DFT results

K2CuBiBr6 in Fm-3m, #225, on the lattice of K2CuBiI6 / r²SCAN+D3(BJ) / direction-averaged hole mass mh (harmonic mean) 0.759 m_0
ScAlO3 in R3m, #160 / PBE+D3(BJ) / direction-averaged hole mass mh (harmonic mean) 1.171 m_0
Ge2N2O in Cmc21, #36 / DFT-PBE / direction-averaged hole mass mh (harmonic mean) 1.522 m_0
PbHf2SiO8 in Pm, #6 / DFT-PBEsol / direction-averaged hole mass mh (harmonic mean) 2.008 m_0